Simulation summary

bare (111)-oriented aluminum surface, ordered monolayer of the carboxylic acid C19H38O2 (R-COOH → RCOO* + ½ H2, R = octadecyl), grafting density 4.15 molecules/nm², 2 per simulation cell | BEEF-vdW on rev-vdW-DF2 geometries (remark: not checked against measurements; a thicker slab binds a little more weakly) | monolayer formation energy per molecule from the uncoated substrate and the vapor (negative values favorable): -2.84 eV
bare (-111)-oriented monoclinic ZrO2 surface, ordered monolayer of C6H6O (R-OH → RO* + H*, R = phenyl, H* on a surface anion), grafting density 4.51 molecules/nm², 2 per simulation cell | rev-vdW-DF2 (remark: not checked against measurements) | monolayer formation energy per molecule from the uncoated substrate and the vapor (negative values favorable): -1.51 eV | area-normalised energy of reaction between the uncoated substrate and the vapour (negative when exothermic): -6.8 eV/nm²
theta-TaN(0001) terminated by Ta, ordered monolayer of the amine C8H19N (R-NH2 → RNH2*, R = octyl), grafting density 4.48 molecules/nm², 1 per simulation cell | BEEF-vdW on rev-vdW-DF2 geometries (remark: not checked against measurements; the uncoated surface has a lower, rebuilt form) | monolayer formation energy per molecule from the uncoated substrate and the vapor (negative values favorable): -1.33 eV
pristine RuAl(110), ordered monolayer of the thiol C12H26S (R-SH → RS* + ½ H2, R = dodecyl), grafting density 5.32 molecules/nm², 2 per simulation cell | optB88-vdW on rev-vdW-DF2 geometries (remark: not checked against measurements; r2SCAN+rVV10's magnetism here may be an artefact) | monolayer formation energy per molecule from the uncoated substrate and the vapor (negative values favorable): -3.28 eV
bare wurtzite ZnO(10-10), ordered monolayer of the thiol C11H24S (R-SH → RS* + H*, R = undecyl, H* on a surface anion), 2.98 molecules per nm², 1 per cell | r²SCAN+rVV10 on rev-vdW-DF2 geometries (remark: not checked against measurements) | monolayer formation energy per molecule from the uncoated substrate and the vapor (negative values favorable): -2.92 eV
pristine RuO2(110), ordered monolayer of the alcohol C4H10O (R-OH → RO* + H*, R = butyl, H* on a surface anion), grafting density 5.1 molecules/nm², 2 per simulation cell | r²SCAN+rVV10 on rev-vdW-DF2 geometries (remark: not checked against measurements; r2SCAN+rVV10's magnetism here may be an artefact; protons moved, so the layer isn't quite the equation's product; without spin, though the layer may be magnetic) | monolayer formation energy per molecule from the uncoated substrate and the vapor (negative values favorable): -1.89 eV
pristine MgO(100), ordered monolayer of the phosphonic acid C10H6F17O3P (R-PO(OH)2 → RPO3H* + H*, R = 1H,1H,2H,2H-perfluorodecyl, H* on a surface anion), grafting density 2.84 molecules/nm², 1 per simulation cell | BEEF-vdW on rev-vdW-DF2 geometries (remark: not checked against measurements) | monolayer formation energy per molecule from the uncoated substrate and the vapor (negative values favorable): -2.63 eV
uncoated hexagonal La2O3 (0001), ordered monolayer of the phosphonic acid C12H27O3P (R-PO(OH)2 → RPO3H* + H*, R = dodecyl, H* on a surface anion), grafting density 4.99 molecules/nm², 2 per simulation cell | rev-vdW-DF2 (remark: not checked against measurements; protons moved, so the layer isn't quite the equation's product; includes a rearrangement of the surface) | monolayer formation energy per molecule from the uncoated substrate and the vapor (negative values favorable): -3.26 eV | area-normalised energy of reaction between the uncoated substrate and the vapour (negative when exothermic): -16.3 eV/nm²
pristine AlN(10-10), ordered monolayer of the alcohol C8H18O (R-OH → RO* + H*, R = octyl, H* on a surface anion), grafting density 2.59 molecules/nm², 2 per simulation cell | BEEF-vdW on rev-vdW-DF2 geometries (remark: not checked against measurements) | monolayer formation energy per molecule from the uncoated substrate and the vapor (negative values favorable): -3.39 eV
bare (111)-oriented rhodium surface, ordered monolayer of the alkyne C12H5F17 (R-C≡CH → RCC* + ½ H2, R = 1H,1H,2H,2H-perfluorodecyl), grafting density 2.3 molecules/nm², 1 per simulation cell | BEEF-vdW on rev-vdW-DF2 geometries (remark: not checked against measurements) | monolayer formation energy per molecule from the uncoated substrate and the vapor (negative values favorable): -2.20 eV | work function of the bare surface: 5.36 eV
bare (110)-oriented tantalum surface, ordered monolayer of the phosphonic acid C10H6F17O3P (R-PO(OH)2 → RPO3* + H2, R = 1H,1H,2H,2H-perfluorodecyl), grafting density 3.26 molecules/nm², 1 per simulation cell | rev-vdW-DF2 (remark: not checked against measurements) | monolayer formation energy per molecule from the uncoated substrate and the vapor (negative values favorable): -4.78 eV | area-normalised energy of reaction between the uncoated substrate and the vapour (negative when exothermic): -15.6 eV/nm² | work function of the bare surface: 4.95 eV
uncoated rutile-phase SnO2(110), ordered monolayer of the carboxylic acid C8H8O2 (R-COOH → RCOO* + H*, R = benzyl, H* on a surface anion), grafting density 4.66 molecules/nm², 2 per simulation cell | rev-vdW-DF2 (remark: not checked against measurements; sensitive to the slab's thickness; not every molecule is bonded to the surface; protons moved, so the layer isn't quite the equation's product) | monolayer formation energy per molecule from the uncoated substrate and the vapor (negative values favorable): -2.13 eV | area-normalised energy of reaction between the uncoated substrate and the vapour (negative when exothermic): -9.9 eV/nm²
pristine NiAl(110), ordered monolayer of the carboxylic acid C9H18O2 (R-COOH → RCOO* + ½ H2, R = octyl), grafting density 3.46 molecules/nm², 2 per simulation cell | r²SCAN+rVV10 on rev-vdW-DF2 geometries (remark: not checked against measurements) | monolayer formation energy per molecule from the uncoated substrate and the vapor (negative values favorable): -2.08 eV | work function of the bare surface: 4.86 eV
uncoated rutile-phase GeO2(110), ordered monolayer of the amine C18H39N (R-NH2 → RNH2*, R = octadecyl), grafting density 2.8 molecules/nm², 1 per simulation cell | r²SCAN+rVV10 on rev-vdW-DF2 geometries (remark: not checked against measurements; sensitive to the slab's thickness) | monolayer formation energy per molecule from the uncoated substrate and the vapor (negative values favorable): -3.47 eV
bare (111)-oriented iridium surface, ordered monolayer of the thiol C2H6S (R-SH → RS* + ½ H2, R = ethyl), grafting density 4.49 molecules/nm², 2 per simulation cell | BEEF-vdW on rev-vdW-DF2 geometries (remark: not checked against measurements; a thicker slab probably binds a little more strongly) | monolayer formation energy per molecule from the uncoated substrate and the vapor (negative values favorable): -1.36 eV
bare (111)-oriented gold surface, ordered monolayer of the alcohol C10H5F17O (R-OH → RO* + ½ H2, R = 1H,1H,2H,2H-perfluorodecyl), grafting density 3.43 molecules/nm², 1 per simulation cell | rev-vdW-DF2 (remark: not checked against measurements; without the herringbone reconstruction) | monolayer formation energy per molecule from the uncoated substrate and the vapor (negative values favorable): 0.20 eV | area-normalised energy of reaction between the uncoated substrate and the vapour (negative when exothermic): 0.7 eV/nm² | work function of the bare surface: 5.47 eV
H/Ge(111) (1 ML, on-top sites), ordered monolayer of the alkyne C20H38 (Ge-H* + R-C≡CH → Ge-CH=CHR*, R = octadecyl), grafting density 3.61 molecules/nm², 1 per simulation cell | r²SCAN+rVV10 on rev-vdW-DF2 geometries (remark: not checked against measurements) | monolayer formation energy per molecule from the uncoated substrate and the vapor (negative values favorable): -3.51 eV
uncoated rutile-phase TiO2(110), ordered monolayer of the alcohol C12H26O (R-OH → RO* + H*, R = dodecyl, H* on a surface anion), grafting density 5.23 molecules/nm², 2 per simulation cell | r²SCAN+rVV10 on rev-vdW-DF2 geometries (remark: not checked against measurements; sensitive to the slab's thickness; not every molecule is bonded to the surface; protons moved, so the layer isn't quite the equation's product) | monolayer formation energy per molecule from the uncoated substrate and the vapor (negative values favorable): -1.94 eV
pristine GaN(10-10), ordered monolayer of the sulfonic acid C10H5F17O3S (R-SO3H → RSO3* + H*, R = 1H,1H,2H,2H-perfluorodecyl, H* on a surface anion), grafting density 2.03 molecules/nm², 1 per simulation cell | BEEF-vdW on rev-vdW-DF2 geometries (remark: not checked against measurements) | monolayer formation energy per molecule from the uncoated substrate and the vapor (negative values favorable): -4.33 eV
hydroxylated α-Al2O3(0001) surface with 15.3 bridging OH groups per nm², ordered monolayer of the aminosilane C15H33NSi (O-H* + R-SiMe2(NMe2) → O-SiMe2R* + HNMe2, R = undec-10-enyl), grafting density 2.04 molecules/nm², 2 per simulation cell | rev-vdW-DF2 (remark: not checked against measurements) | monolayer formation energy per molecule from the uncoated substrate and the vapor (negative values favorable): -1.00 eV | area-normalised energy of reaction between the uncoated substrate and the vapour (negative when exothermic): -2.0 eV/nm²
bare W(110), ordered monolayer of the carboxylic acid C13H26O2 (R-COOH → RCOO* + ½ H2, R = dodecyl), 4.72 molecules per nm², 1 per cell | rev-vdW-DF2 (remark: not checked against measurements; a carboxylate has bent over, and binds through its carbon too) | monolayer formation energy per molecule from the uncoated substrate and the vapor (negative values favorable): -3.16 eV | area-normalised energy of reaction between the uncoated substrate and the vapour (negative when exothermic): -14.9 eV/nm²
bare (111)-oriented platinum surface, ordered monolayer of the phosphonic acid C4H11O3P (R-PO(OH)2 → RPO3H* + ½ H2, R = butyl), grafting density 5 molecules/nm², 1 per simulation cell | r²SCAN+rVV10 on rev-vdW-DF2 geometries (remark: not checked against measurements; includes a rearrangement of the surface) | monolayer formation energy per molecule from the uncoated substrate and the vapor (negative values favorable): -1.31 eV
hydroxylated (001) surface of monoclinic HfO2, with 7.6 bridging OH per square nanometre, ordered monolayer of the silanetriol C10H7F17O3Si (O-H* + R-Si(OH)3 → O-Si(OH)2R* + H2O, R = 1H,1H,2H,2H-perfluorodecyl), grafting density 3.79 molecules/nm², 1 per simulation cell | optB88-vdW on rev-vdW-DF2 geometries (remark: not checked against measurements; the silanes aren't cross-linked) | monolayer formation energy per molecule from the uncoated substrate and the vapor (negative values favorable): -2.39 eV
bare (111)-oriented nickel surface, ordered monolayer of the amine C18H39N (R-NH2 → RNH2*, R = octadecyl), grafting density 5.5 molecules/nm², 2 per simulation cell | rev-vdW-DF2 (remark: not checked against measurements) | monolayer formation energy per molecule from the uncoated substrate and the vapor (negative values favorable): -2.20 eV | area-normalised energy of reaction between the uncoated substrate and the vapour (negative when exothermic): -12.1 eV/nm² | work function of the bare surface: 5.36 eV